Computed values

At the r²SCAN+rVV10 level, Hf on Mo's site in 3R-MoS2 (space group R3m) (remark: the spin is unsure) shows an unpaired electron count at charge -1 of 1, an unpaired electron count at charge -2 of 0.0 and a Hf site-projected magnetic moment inside the PAW augmentation sphere, defect charge -1 of 0.06 μB.
According to r2SCAN, a complex of oxygen at the nitrogen position and boron at the aluminum position (O_N–B_Al) in wurtzite aluminum nitride (space group P63mc, no. 186) (charge -1) (remark: such values missed their lab check) has a mean initial-state N 1s binding energy shift of 2 atoms at 2.0 Å from the defect centre, relative to the pristine crystal of -0.49 eV, an initial-state N 1s core-level shift ΔE_B with respect to the perfect crystal for the atom at 2.1 Å from the defect centre of -0.27 eV, a mean initial-state N 1s binding energy shift of 2 atoms at 3.9 Å from the defect centre, relative to the pristine crystal of -0.30 eV, a mean initial-state N 1s binding energy shift of 2 atoms at 4.2 Å from the defect centre, relative to the pristine crystal of -0.35 eV, a mean initial-state N 1s binding energy shift of 2 atoms at 4.3 Å from the defect centre, relative to the pristine crystal of -0.70 eV and an initial-state N 1s core-level shift ΔE_B with respect to the perfect crystal for the atom at 4.4 Å from the defect centre of -1.06 eV.
At the transition-state theory with Eckart tunneling on ωB97M-V//ωB97X-D3(BJ) level, the gas-phase oxidative addition CoCl2 + SiH4 → CoH(SiH3)Cl2 (remark: this method missed its lab check on rates; a lower saddle may exist; part of the path wasn't followed, so the barrier may be higher; needs a change of spin, so may be far slower; may be far slower at low pressure; a path in another spin may be far faster) shows a log10 of the rate constant in cm³ molecule⁻¹ s⁻¹ (100 °C, sextet path, high-pressure limit) of -69.6, a log10 of the rate constant in cm³ molecule⁻¹ s⁻¹ (200 °C, sextet path, high-pressure limit) of -57.3, a log10 of the rate constant in cm³ molecule⁻¹ s⁻¹ (300 °C, sextet path, high-pressure limit) of -49.2 and a log10 of the rate constant in cm³ molecule⁻¹ s⁻¹ (400 °C, sextet path, high-pressure limit) of -43.4.
At the a collision-limit estimate on ωB97M(2)//PBE0-D3(BJ) level, the gas-phase reaction MoCpMe(CO)3 → MoCpMe(CO)2 + CO (remark: not checked against measurements) shows a log10 k_∞ (s⁻¹), upper bound, 200 °C of 1.3, a log10 k_∞ (s⁻¹), upper bound, 300 °C of 4.2 and a log10 k_∞ (s⁻¹), upper bound, 400 °C of 6.3.
At the r²SCAN ΔSCF on r²SCAN+rVV10 geometries level, an O atom (in C2H3O2; bonded to C, and to Ga of the surface; one of 2 alike) of reacted acetic acid (split into C2H3O2 (on Ga) and H (on N)) on bare (10-10) face of GaN (coverage 1.01 per nm²) (remark: its lab check passed, but had no case like this; other products may be lower) shows an O 1s binding energy (referenced to the vacuum level of the adsorbate-free surface, calibrated to one measured line) of 537.53 eV.
According to PBE0-D3(BJ)//ωB97X-D3(BJ), gaseous InBr3(CO) (name: tribromo(carbonyl)indium) (remark: not checked against measurements) has a vertical ionisation energy (VIE) of 10.12 eV, an ionization energy (adiabatic) of 9.69 eV, an E(neutral) − E(anion) with both at the neutral equilibrium geometry of 0.89 eV, an AEA (anion consists of loosely bound fragments) of 2.24 eV and a vertical photodetachment energy of the anion (loosely associated fragments) of 3.36 eV.
According to PBE0-D3(BJ), gaseous MnCp(CO)2(PEt3) has a shortest center-to-ligand Mn-C distance of 1.754 Å, a longest manganese-carbon distance from centre to ligand of 2.137 Å, a Mn-P bond distance, center to ligand of 2.199 Å, an intrinsic atomic orbital charge on the central Mn of 0.46 e and a Bader partial charge on the Mn centre of 0.82 e.
According to PBEsol ΔSCF on r²SCAN geometries, a complex of the oxygen vacancy and sulfur at the oxygen position (V_O–S_O) in beta-gallia (space group C2/m, no. 12) (charge 0, on the O site with 3 Ga at 1.84 to 1.94 Å, atom: Ga with 2 O at 1.90 to 1.91 Å, 1 S at 2.23 Å and 1 Ga at 2.53 Å, 1.4 Å from the defect) (remark: such values missed their lab check, which had only other elements) has a Ga 2p XPS chemical shift vs. the equivalent site in the defect-free crystal of -0.27 eV and a Ga 2p binding energy minus its site-averaged value in the defect-free lattice of -0.21 eV.
According to ωB97M-V without VV10//ωB97X-D3(BJ), gaseous HfBr3 (name: hafnium tribromide) has a μ of 0.00 D.
At the RPBE level, interstitial B at the coincidence interface of C54 TiSi2(001) with bcc Ta(110) (one solute atom per 1.18 nm², matched at 6:15 surface cells, rotated by 10.7°, Ta strained by 1.6% and 0.2%, with a the shortest axis and c the longest) (remark: not checked against measurements; an idealized interface, with no sites tried inside the Ta) shows an energy of the solute at its most stable segregation site minus that at an interstitial site in bulk TiSi2 of -1.04 eV.
According to rev-vdW-DF2//r²SCAN+rVV10, the reaction AlBr2* + F* + HBr(g) → AlBr3* + HF(g) at a top Al atom (originally bonded to 5 F) on a-AlF3 (1.39 nm² cell) (remark: not checked against measurements; a state may be metastable; one site of one small amorphous model) has an energy change on ligand uptake of 1.12 eV.
According to HSE06, a near-interface C dangling bond backed by three Si, SiO2 on 4H-SiC(11-20) (0.9 Å into the 4H-SiC from interface 2, Fermi level at the VBM of 4H-SiC, against H2 molecules) (remark: one site in one model; not checked against measurements) has an E_f from the H-passivated site, q = +1 of 2.16 eV, an E_f from the H-passivated site, q = 0 of 2.05 eV and an E_f from the H-passivated site, q = -1 of 3.99 eV.